compound, symmetry, system, theory, remark, result
La2AgMg, Amm2, -, vdW-DF, doubtful: it relaxed to a cell whose proportions differ from the given one's by over 8%, lowest optical phonon at the zone centre (negative if imaginary) 66.95 cm⁻¹
K₂GeClBr₃, Immm, -, rev-vdW-DF2, -, lowest optical phonon at the zone centre (negative if imaginary) 11.99 cm⁻¹
Cu2AsTe, P-6m2, -, PBEsol, -, lowest optical phonon at the zone centre (negative if imaginary) 96.06 cm⁻¹; resistivity from phonons at 300 K (in the basal plane) 16.61 μΩ cm; resistivity from phonons at 300 K (along c) 13.40 μΩ cm; electron-phonon coupling constant λ 0.731; electrons' mean free path at 300 K 5.846 nm
ScAl3N4, R3m, -, r2SCAN, -, lowest optical phonon at the zone centre (negative if imaginary) 97.55 cm⁻¹; mean electronic relative permittivity 4.918; long-wavelength refractive index (mean over directions) 2.218; birefringence (extraordinary less ordinary index) -0.054
Ag₂PtF₆, R3̄, sheared by +1.5% between the [11̄00] and [0001] axes, r2SCAN, -, lowest optical phonon at the zone centre (negative if imaginary) 46.12 cm⁻¹; mean electronic relative permittivity 3.050; long-wavelength refractive index (mean over directions) 1.746
KIn₂Cu₃P₂, R3̄m, -, r2SCAN, -, lowest optical phonon at the zone centre (negative if imaginary) 37.66 cm⁻¹
Mg₂ScTaO₆, R3, -0.75% isotropic strain within the (0001) plane, PBEsol, -, lowest optical phonon at the zone centre (negative if imaginary) 191.4 cm⁻¹; mean electronic relative permittivity 4.350; long-wavelength refractive index (mean over directions) 2.086; birefringence (extraordinary less ordinary index) -0.022
Ti₈PbGe₃, Imm2, P = 5 GPa, PBEsol, -, lowest optical phonon at the zone centre (negative if imaginary) 92.27 cm⁻¹
double perovskite barium calcium tungstate, Fm3̄m, -, HSEsol, -, lowest optical phonon at the zone centre (negative if imaginary) -89.93 cm⁻¹
ZnAlAsSe, R3m, -, r2SCAN, -, lowest optical phonon at the zone centre (negative if imaginary) 66.49 cm⁻¹; mean lattice thermal conductivity at 300 K 18.48 W/(m K); lattice thermal conductivity across the c axis at 300 K 19.50 W/(m K); mean lattice thermal conductivity at 300 K with a single isotope of each element 19.34 W/(m K)
V₂Pd₂C, R3̄m, -, HSE06, -, lowest optical phonon at the zone centre (negative if imaginary) 72.44 cm⁻¹
Hf2AuAg3, P4mm, -, PBEsol, -, lowest optical phonon at the zone centre (negative if imaginary) 71.77 cm⁻¹